DFT results

interstitial hydrogen near the interfaces of a HfO2/SiO2 bilayer dielectric on Si(110), d = 3.4 Å into Si from interface 1, upper SiO2/Si(110) face, 2-fold Si coordination for q = +1, 1-fold for q = -1 by TASK (remark: one site in one model; a metastable level in HSE06; the same calculation in HSE06 missed its lab check) => (+1/0) charge transition level above the Si VBM 0.66 eV
amorphous HfO2 with 6.7 OH per nm², then modified (added HCl: 0.8 per nm²), recoil ejection of Cl from the surface, individual trajectory of chlorine recoiling perpendicularly outward from 1.27 Å below the slab's highest atom, initial kinetic energy 6.928 eV, 1 Cl–Hf bond to the surface, 0 K, 1.19 nm² cell by r2SCAN molecular dynamics (remark: a learned potential made the glass) => local moment μ_Cl (within atomic spheres, t = 67.2 fs) 0.00 μB
In-Ga-Zn oxide (amorphous, 1:1:2 metal atomic ratio), O atom (of a hydroxyl; neighbours Zn at 1.90 Å (which has 4 O), Zn at 2.03 Å (4 O), Zn at 2.19 Å (4 O); H at 1.001 Å; 1.0 Å from the defect) at interstitial H (charge -1; as a hydroxyl; nearest metals Zn at 2.4 Å, Zn at 2.5 Å, Zn at 2.6 Å, Zn at 2.7 Å and In at 2.8 Å) by DFT-r2SCAN (remark: such values missed their lab check; a learned potential made the glass; it may ionize in a larger cell; metals trap two of the electrons, and in HSE06 such forms are almost never as stable as charge +1; the sign means little, as η is near 1) => ¹⁷O C_Q 4.46 MHz, electric-field-gradient (EFG) asymmetry η 0.95
hexagonal tantalum disilicide in P6222, isolated 1.31 nm thick (0001) slab, number of atomic layers: 6, T: 300 K, transport axis: [10-10] by PBEsol + non-self-consistent spin-orbit coupling on rescaled r2SCAN geometries (remark: not checked against measurements) => G_ball/W 8.46 G₀/nm, ballistic conductance per unit cross-sectional area 0.501 ×10¹⁵ S/m², per-area ballistic conductance ratio (G/A)/(G/A)_bulk 1.40, conductivity relative to bulk at the same constant relaxation time 0.956
amorphous Ga-Zn oxide (Ga:Zn = 2:1), Ga atom (bonded to 5 O at 1.89 to 2.00 Å), defect-free, quenched sample 8 by DFT-r2SCAN (remark: such values missed their lab check; a learned potential made the glass) => quadrupole interaction constant C_Q of the ⁷¹Ga nucleus 16.4 MHz, electric-field-gradient (EFG) asymmetry η 0.71
Zn diffusion along the Σ3(111)[1-10] symmetric tilt GB in fcc Rh by DFT-r2SCAN (remark: this method missed its lab check) => activation enthalpy of diffusion in the [1-10] direction, including any defect formation enthalpy 3.17 eV, activation enthalpy of diffusion in the [11-2] direction, including any defect formation enthalpy 3.17 eV, activation energy in the easiest direction minus the bulk value -0.31 eV, effective boundary activation energy with segregation, Q_gb + E_seg, minus the bulk activation energy (lowest-Q direction) -0.40 eV
the reaction (Cp)* → cyclo[CCHCHCHCH]* + H* on Si/Ti-terminated C54-TiSi2(131) (axes a < b < c) by r2SCAN+rVV10//rev-vdW-DF2 (remark: not checked against measurements) => ΔE of reaction with adsorbates at infinite separation 0.13 eV
uncoated rutile-phase SnO2(110), ordered monolayer of the phosphonic acid C6H7O3P (R-PO(OH)2 → RPO3H* + H*, R = phenyl, H* on a surface anion) by rev-vdW-DF2 (remark: not checked against measurements; sensitive to the slab's thickness; a small difference, which magnifies errors; at one density or more, not every molecule is bonded to the surface; at one density or more, protons moved, so the layer isn't quite the equation's product; at one density or more, a proton has passed between the heads, so the equation gives their average form) => differential reaction energy per molecule from 3.11 to 4.66 molecules/nm² (negative = favorable) -1.2 eV
unpassivated Ge(100) p(2×2) surface with buckled dimers, reaction Ti(NMe2)4 → Ti(NMe2)3* + NMe2* (dissociative adsorption), surface supercell of 1.28 nm² by HSE06-D3(BJ)//r2SCAN+rVV10 (remark: not checked against measurements; a more strongly bound state lies off this path) => adsorption energy before reaction, E(adsorbed) − E(separated) -1.88 eV
C in Fd-3m, Y on C's site, charge +1 by DFT-r2SCAN (remark: rough, as its electronic state depends on the k-points; rough, as a distortion around the defect is nearly unstable; its structure depends on the supercell's size) => Y–C stretching force constant for the nearest C atom 24.8 eV/Å², radial force constant k_r between Y and each of the 2nd to 3rd closest neighbouring C atoms 25.6 eV/Å², Y–C stretching force constant for the 4th nearest C atom 24.9 eV/Å²
a free-standing (101) film of 6 cation layers cut from tetragonal (P42/nmc) Hf0.5Zr0.5O2, indexed on a 3.6 × 3.6 × 5.2 Å cell, Hf and Zr in alternate planes, bare, doped with 1 Ba for Hf and 1 O vacancy per 45 Å² cell, dopants in the second cation layer by LDA on r2SCAN+rVV10 geometries (remark: not checked against measurements; the doped film is only metastable) => ΔE_sol per Ba, B1 BaO → m-HfO2 -0.070 eV per Ba, change in E_vac(dopant side) − E_vac(far side) due to doping -0.61 eV
AlHI2 adsorbed on Al/Cu-terminated η2-CuAl(001) (axes b < c < a) by r2SCAN+rVV10//rev-vdW-DF2 (remark: the same calculation in rev-vdW-DF2 missed its lab check) => energy of adsorption (negative = exothermic) -2.46 eV, formation energy (reference species: Al(s), HI(g), H2(g)) -3.91 eV